HfRbCsF₆ (#156), +1% strain applied along the [112̄0] axis by DFT (PBE) -> calculated minimum direct energy gap 7.072 eV
Sn₂GePb₇ (#44) by DFT-LDA -> formation energy 0.2 eV per atom